Simulation summary

According to rev-vdW-DF2, Rh(acac)(CO)2 adsorbed on Rh(111) precovered with 3.8 NH per nm² (1.57 nm² cell, acac: acetylacetonate) has a shortest bond from adsorbate Rh to surface Rh of 2.56 Å, a shortest bond from adsorbate C to surface Rh of 1.94 Å, a longest C-C bond length within the adsorbate of 1.51 Å, a longest Rh-O bond length within the adsorbate of 2.16 Å, a longest C-O bond length within the adsorbate of 1.27 Å and a longest Rh-C bond length within the adsorbate of 2.03 Å.